FeRb2F4 in I4/mmm by HSE06 hybrid DFT -> band gap by HSE06 3.59 eV
GaCr2AsO8 in Imm2 by HSE06 hybrid DFT -> band gap by HSE06 1.10 eV
V2FeSe4 in Cm by HSE06 hybrid DFT -> band gap by HSE06 0.53 eV
MnHf(BO3)2 in C2 by HSE06 hybrid DFT -> band gap by HSE06 4.65 eV
CuCr2VO6 in R3 by HSE06 hybrid DFT -> band gap by HSE06 1.63 eV
OsLaBa2O6 in R-3 by HSE06 hybrid DFT -> band gap by HSE06 2.10 eV
FeK2IO6 in Fm-3m by HSE06 hybrid DFT -> band gap by HSE06 2.38 eV
TcCu3Pb4O12 in R3 by HSE06 hybrid DFT -> band gap by HSE06 0.59 eV